Computed values

HfO₂ (polar orthorhombic, No. 29) doped with In and Ta on 12.5% and 12.5% of the cation sites respectively (stress-free, one SQS (Hf₂₄In₄Ta₄O₆₄), homogeneous switching, polar layers become spacers and spacers become polar) was studied in DFT (LDA) (remark: the same calculation in r2SCAN+rVV10 missed its lab check; real films switch at far lower fields), where its forward-switching intrinsic Ec, from the steepest gradient of the energy–polarization path equals 16.1 MV/cm and its ideal coercive field from the steepest point of the switching energy profile, backward equals 15.7 MV/cm.
Within ωB97M-V//ωB97X-D3(BJ), the gas-phase dissociative electron attachment e⁻ + TiOBr2 → TiBr2⁻ + O (remark: not checked against measurements; unsure, as CCSD(T) disagrees; a ground state's spin is unsure) is found to have a thermochemical threshold at 0 K of 4.81 eV.
Within r2SCAN+rVV10, the reaction Si-N + H2 → Si-H + H-N of one molecule with one Si-N bond in vitreous Si₃N₄ (with the unreacted molecule adjacent to a single typical 1.75 Å bond, target Si 4-fold coordinated by N, leaving N 3-fold by Si at 113° and 123° to the bond) (remark: a learned potential made the glass) is found to have a Si···N separation of the attacked centre and the leaving atom of 1.74 Å, a Si···H separation of the attacked centre and the guest molecule's attacking atom of 2.75 Å, a distance between the attacking H of the molecule and the transferred H of 0.75 Å and a d(N_leaving–H_transferred) of 4.28 Å.
Within PBE0-D3(BJ)//ωB97X-D3(BJ), the gas-phase ion-pair formation e⁻ + ZnCl(OPh) → Zn(OPh)⁺ + Cl⁻ + e⁻ (remark: not checked against measurements; a ground state's spin is unsure) is found to have a thermochemical threshold at 0 K of 8.31 eV.
Within binary-encounter-Bethe (BEB) theory on Hartree-Fock orbitals with an ωB97M-V threshold, gaseous COBr2 (name: carbonyl bromide) (remark: not checked against measurements) is found to have a maximum total electron ionization cross section σ_max of 9.88 Å² and an electron energy at the ionization cross section maximum of 73 eV.
An O atom (bonded to 2 In and 2 Zn; 2.68 Å from the defect) at an O vacancy (charge 0; the missing O was bonded to 3 In and 1 Ga; nearest metals In at 2.0 Å, Ga at 2.0 Å, In at 2.2 Å, In at 2.5 Å and Zn at 3.5 Å) in amorphous InGaZnO4 of low density (4.75 g/cm³) was studied in LAK on r2SCAN geometries (remark: such values missed their lab check; a learned potential made the glass), where its ¹⁷O quadrupole coupling constant (C_Q) equals -2.96 MHz.
Within r2SCAN+rVV10, the reaction Hf-O + HF → Hf-F + H-O of one molecule with one Hf-O bond in amorphous HfO2 (at one 2.17 Å bond picked as typical, with the attacked Hf bonded to 7 O, and the leaving O to 4 Hf at angles of 101°, 106° and 130° to the bond, in the product) (remark: a learned potential made the glass; other bonds change too; the molecule splits at another bond first; the attacked bond doesn't fully break) is found to have a Hf···O separation of the attacked centre and the leaving atom of 2.13 Å, a r(Hf_attacked–F_molecule) of 2.07 Å, a separation between the incoming molecule's F and the transferred H of 2.38 Å and a d(O_leaving–H_transferred) of 0.98 Å.
Within PBE0-D3(BJ)//ωB97X-D3(BJ), the gas-phase dissociation AlBr3(NHMe2) → AlBr2(NHMe2) + Br (remark: not checked against measurements) is found to have a bond dissociation energy at 0 K of 4.51 eV.
A Ga atom (neighbours O at 1.82, 1.83, 1.83 and 1.85 Å; nearest metal Zn at 3.03 Å; 4.66 Å from the defect) at an O vacancy holding one H (charge 0; as H on metal; the missing O was bonded to 3 Ga; nearest metals Ga at 1.7 Å, Ga at 1.7 Å, Ga at 2.0 Å, Ga at 3.3 Å and Zn at 3.4 Å) in amorphous Ga-Zn mixed oxide with a molar Ga-to-Zn ratio of 2:1 was studied in DFT (r2SCAN) (remark: a learned potential made the glass; this form is never the stable one in HSE06), where its s-projected atomic spin population (PAW sphere) equals 0.002 electrons, its p-projected spin density integrated over the atomic PAW sphere equals 0.002 electrons and its d-projected spin population within the atomic PAW sphere equals 0.001 electrons.
Within PBE0-D3(BJ)//ωB97X-D3(BJ), the gas-phase DEA reaction LaH₃ + e⁻ → LaH₂ + H⁻ (remark: not checked against measurements) is found to have a thermochemical threshold at 0 K of 2.20 eV.
a melt-quenched Mo₂O₅ interlayer about 4 Å thick between bcc Mo(110) electrodes (min. energy over 3 small samples, stack read from bottom to top, orientation relationship: close-packed rows parallel) was studied in r2SCAN + Landauer transport (remark: this method missed its lab check on sharp joins of pure metals; a learned potential made the glass; the film has reacted with the leads), where its specific resistance (resistance × area) equals 3.15 fΩ m², its average electron reflection coefficient equals 78.5 % and its areal Landauer conductance equals 0.2492 ×10¹⁵ S/m².
the gas-phase reaction Zn(N(CH3)2)(C2H5) → ZnH(C2H5) + CH3NCH2 was studied in transition-state theory on ωB97M-V//PBE0-D3(BJ) with Lindemann falloff (remark: this method missed its lab check on main-group rates), where its base-10 logarithm of the reaction rate constant in s⁻¹ at 300 °C in N₂ at 100 Pa equals -3.3.
Mo(PhEt)2 adsorbed on Mo(110) precovered with 4.6 H per nm² (1.75 nm² cell, PhEt: ethylbenzene) was studied in rev-vdW-DF2, where its d_min(C–Mo), adsorbate C to surface Mo equals 2.26 Å, its d_min(H–Mo), adsorbate H to surface Mo equals 2.17 Å, its longest carbon-carbon bond length in the adsorbate equals 1.53 Å and its max. Mo-C bond length (adsorbate) equals 2.44 Å.
a rearranged form of fluorinated rutile TiO2(110), with terminal F and bridging F, after replacing 1.7 O per nm² by 2 F each (cell area 1.15 nm²) was studied in r2SCAN+rVV10 (remark: a rebuilt layer, which a real surface needn't reach; sensitive to the slab's thickness), where its shift of the vacuum level from the unmodified surface, relative to the potential deep in the slab equals -0.02 eV.
Within detailed balance with unit sticking on rev-vdW-DF2, AlCpCl2 adsorbed on Al/Sc-terminated Al3Sc(111) (remark: this method missed its lab check on binding energies; some starts fell apart, so it may be short-lived) is found to have a base-10 logarithm of the desorption rate constant in s⁻¹ at 200 °C of -3.2, a base-10 logarithm of the desorption rate constant in s⁻¹ at 300 °C of 0.3 and a base-10 logarithm of the desorption rate constant in s⁻¹ at 400 °C of 2.7.
a rearranged form of bare β-Ga2O3(010), after replacing 7.3 O per nm² by 2 Cl each (1.37 nm² cell) was studied in r2SCAN+rVV10 (remark: a rebuilt layer, which a real surface needn't reach), where its number of cleaved back bonds in the supercell equals 4.
Interstitial Ir in diamond cubic Si [Fd-3m] (charge 0, spin 1/2, about Cs symmetry, nucleus: Si with 4 Si at 2.33 to 2.52 Å and 1 Ir at 2.44 Å, 3.96 Å from the atom with the most spin, mean of 2 alike) was studied in r2SCAN on HSE06 geometries (remark: the isotropic part lacks core polarization), where its isotropic HFCC of ²⁹Si equals 3.61 MHz and its ²⁹Si anisotropic HFCC A_aniso (A∥ = A_iso + 2A_aniso) equals -2.64 MHz.
Within transition-state theory on rev-vdW-DF2//r2SCAN+rVV10 (no better than guessing on published processes), the initial uptake of WCl5 after the inhibitor acetylacetone (enol) (100 Pa; a layer with a one-molecule gap in each cell wherever it stays) on bare W(110) vs. a-SiO₂ (4.1 OH/nm²) (precursor gas at 10 Pa) (remark: this method missed its lab check on sticking probabilities; first steps on ideal surfaces, not a film's selectivity; one patch of a glass that a learned potential made; the slab has a lower form; this approach missed its lab check on selectivity; uptake on W(110) may be too high) is found to have a log10 of the ratio of the uptake rate on W(110) to that on SiO₂ at 250 °C of 1.3, a log10 of the ratio of the uptake rate on W(110) to that on SiO₂ at 400 °C of 2.0 and a log10 of the ratio of the uptake rate on W(110) to that on SiO₂ at 550 °C of 2.3.
Within r2SCAN+rVV10, one Fe atom on free-standing graphene with a six-atom hole (one ring) whose 6 rim atoms each carry one F (at the transition state for passing through) is found to have a distortion energy of the sheet of 1.99 eV.
Si₂H₆* dissociation to SiH₃SiH₂* + H* at the (111) surface of copper was studied in harmonic transition-state theory on rev-vdW-DF2 (remark: this method missed its lab check on barriers; an adsorbate has partly split; it probably has a faster way to split), where its log10 of the forward rate constant in s⁻¹ at 200 °C equals 12.6, its log10 of the forward rate constant in s⁻¹ at 300 °C equals 12.8 and its log10 of the forward rate constant in s⁻¹ at 400 °C equals 12.9.
Within harmonic transition-state theory on r2SCAN+rVV10//rev-vdW-DF2, WO(C₂H₅)Cl₃* dissociation to WO(C₂H₄)Cl₃* + H* at the (110) surface of tungsten (remark: the same calculation in rev-vdW-DF2 missed its lab check on barriers; a bond is so stretched that an adsorbate may be little more than its pieces) is found to have a log10 of the site-normalized backward rate constant in s⁻¹ at unit coverages, 300 °C of -2.8.
gaseous SiBr(OMe)2⁻ (singlet, anion of: bromodimethoxosilicon) was studied in ωB97X-D3(BJ), where its ZPE equals 2.334 eV.
Within transition-state theory on HSE06-D3(BJ)//r2SCAN+rVV10, the reaction Mg(C5H5)2(g) + H* → MgC5H5* + C5H6(g) (exchange with a surface group; the molecule's C atom bonds to the surface group's H atom, and the rest of the molecule stays on the surface) at a surface Ga atom on H-covered In0.25Ga0.75N(0001) (H on three top atoms in four, 1.11 nm² cell) (remark: not checked against measurements; one random arrangement of the alloy; the products lie above the transition state) is found to have a base-10 logarithm of the rate constant (s⁻¹) at 700 °C, with an intermediate as the initial state of 6.6, a base-10 logarithm of the rate constant (s⁻¹) at 900 °C, with an intermediate as the initial state of 7.8 and a base-10 logarithm of the rate constant (s⁻¹) at 1100 °C, with an intermediate as the initial state of 8.6.
Within B3LYP-D4/C-PCM, the third transition state in the aqueous cleavage of the Ge-N bond of Ge(OH)3-NHGeH3 (a cluster model of germanium oxynitride) by acid hydrolysis with H3O⁺ (3 further explicit waters, etchant at 1 mol/L, associative path; at this point: Ge-N breaks and 2 H transfers) is found to have a Ge-N bond distance (bond to the leaving group) of 3.016 Å and an imaginary-mode frequency νi (magnitude) of 126 cm-1.